Computed values

According to DFT (r2SCAN), Si2SnGe (P4/mmm) (remark: doubtful) has a mean density of states in a window of roughly ±0.2 eV centred on E_F of 0.489 states/eV per atom and a Fermi velocity averaged over the Fermi surface of 10.98 10⁵ m/s.